non-crystalline In-Ga oxide of metal composition In:Ga = 1:1, O atom (neighbours Ga at 1.86 Å (which has 4 O), Ga at 1.90 Å (4 O), Ga at 1.92 Å (4 O); 2.61 Å from the defect) at an O vacancy (charge 0; the missing O was bonded to 2 In and 1 Ga; nearest metals In at 1.6 Å, In at 1.8 Å, Ga at 2.2 Å, Ga at 3.6 Å and Ga at 3.7 Å); LAK ΔSCF on r²SCAN geometries (remark: not checked against measurements; a learned potential made the glass); O 1s core-level shift (CLS) from the mean O binding energy in the pristine film: 1.20 eV
SiMe3(NEt2) adsorbed on β-Si3N4(0001) with 6.0 F and 6.0 NH per nm², coverage 0.67 per nm², intact; HSE06-D3//r²SCAN+rVV10 (remark: not checked against measurements); adsorption energy E<sub>ads</sub> (negative = exothermic): -0.63 eV
the reaction Ta(CO)2* → Ta(CO)* + CO* on Al-terminated Al3Ta(110); rev-vdW-DF2 (remark: this method missed its lab check); activation barrier relative to the adsorbed reactant: 1.43 eV
amorphous HfO<sub>2</sub> with 6.7×10¹⁴ OH/cm², trimethoxy(phenyl)silane adsorbed, lateral cell area: 1.19 nm²; HSE06-D3(BJ)//r²SCAN+rVV10 (remark: not checked against measurements; includes a surface proton's move; one patch of a glass that a learned potential made); adsorption energy of the intact molecule, negative when bound: -1.85 eV
clean Ru(0001) surface, methoxo(methyl)bis(methylcyclopentadienyl)hafnium adsorbed on a full inhibitor layer of butanal (bound by butanal → C4H7O* + ½ H2; 3.8 per nm²), lateral cell area: 1.57 nm²; rev-vdW-DF2//r²SCAN+rVV10 (remark: not checked against measurements); adsorption energy of the intact molecule, negative when bound: -0.71 eV
wz-GaN:Zn,Si with 16.7% Zn and 16.7% Si as percentages of all cation sites, zero stress, one Ga<sub>32</sub>Zn<sub>8</sub>Si<sub>8</sub>N<sub>48</sub> SQS supercell, coherent switching path through the planar layered-hexagonal structure; r²SCAN+rVV10 (remark: not checked against measurements); transition-state energy for polarization switching, relative to the initial polar state: 483.8 meV per formula unit; relative energy of the reversed state (initial state = 0, dopants not redistributed): 1.9 meV per formula unit; ½ΔP on switching, c-axis component: 137.2 μC cm⁻²
diamond cubic Si (Fd-3m), Au on Si's site next to interstitial C, charge -2, spin 1/2, about Cs symmetry; HSE06 hybrid DFT; N↑ − N↓ summed over all Au atoms: 0.01 electrons; N↑ − N↓ summed over all C atoms: 0.51 electrons; N↑ − N↓ summed over all Si atoms: 0.48 electrons
reactant complex of the gas-phase ligand exchange ZnCl2 + SiH3N(CH3)2 → Zn(N(CH3)2)Cl + SiH3Cl, spin singlet; ωB97X-D3(BJ); Si–Cl distance (bond formed in the reaction): 3.43 Å; bond order (Mayer) of the Si–Cl bond formed on going from reactants to products: 0.05
gas-phase reaction Ga(NHtBu)3 → Ga(NHtBu)2 + NHtBu; PBE0-D3(BJ); Ga-N bond length to the leaving ligand in the reactant: 1.822 Å; total WMBO to the leaving ligand: 0.95; relaxed force constant of the bond that breaks: 316 N/m; Bader charge of the leaving ligand in the reactant: -0.55 e; ΔE<sub>elec</sub> for dissociation into unrelaxed fragments: 356 kJ/mol
clean W(110) surface, Cl atom (bonded to 3 W of the surface) of the adsorbed product of the step MoOCl4 → MoOCl3* + Cl*, 0.88 nm⁻² coverage; PBEsol ΔSCF on r²SCAN+rVV10 geometries (remark: not checked against measurements; not fully relaxed in its magnetic state; the product may have lower forms); Cl 2p3/2 binding energy shift relative to Cl bonded to Mo in gas-phase MoOCl<sub>4</sub> (work function of the adsorbate-free surface added): -1.27 eV
single H substituting for one O in amorphous In–Ga oxide of composition In:Ga = 1:5, mean value over the sites; HISS (remark: a learned potential made the glass; not checked against measurements; leaves out levels buried in the valence band, so may be too shallow; some of its traps are shallow in r2SCAN, and may ionise in a larger cell); occupied Kohn-Sham defect level with respect to the conduction band edge, charge -1: -2.02 eV
CH<sub>3</sub>OH* + F* → CH<sub>3</sub>O* + HF* on Mo(111); optB88-vdW//rev-vdW-DF2 (remark: not checked against measurements); Δ<sub>r</sub>E for separately adsorbed species: 0.44 eV